| Compound | Method | Remark | Terrace hopping barrier, upper terrace [eV] | hop barrier for an adatom attached at the step's foot, moving along the step [eV] | Downhill hopping barrier across the step, from the upper edge [eV] | ΔEES for the hopping mechanism, ETS(descent) − ETS(terrace) [eV] | Step-down diffusion barrier via atomic exchange, relative to the upper-edge site [eV] | Saddle-point energy for step descent by exchange relative to the terrace-diffusion saddle point [eV] |
|---|---|---|---|---|---|---|---|---|
| one adsorbed Cu atom at an A-type step (square microfacet) of Cu(111) with an alternating Cu–Ge step edge | PBEsol | the same calculation in r2SCAN+rVV10 missed its lab check on barriers; the added element's arrangement is assumed | 0.086 | 0.354 | 0.404 | 0.505 | 0.140 | 0.240 |
| a single Rh adatom at a B step (with a triangular microfacet), with Al in every second site of its edge, of Rh(111) | r2SCAN+rVV10 | this method missed its lab check on barriers; the adatom is metastable, as it's lower once it enters or rearranges the surface; the slab's magnetism may be an artefact; the added element's arrangement is assumed | 0.178 | 0.621 | 0.820 | 0.406 | 0.128 | -0.286 |
| single W adatom at an A step (with a square microfacet) of Ru(0001) | r2SCAN+rVV10 | this method missed its lab check on barriers; the adatom is metastable, as it's lower once it enters or rearranges the surface; the slab's magnetism may be an artefact | 0.628 | 1.226 | 1.307 | 0.986 | 0.332 | 0.011 |
| single Ru adatom at a close-packed step on the Mo(110) surface | RPBE | the same calculation in r2SCAN+rVV10 missed its lab check on barriers | 0.748 | 0.580 | 1.226 | 0.813 | 0.990 | 0.576 |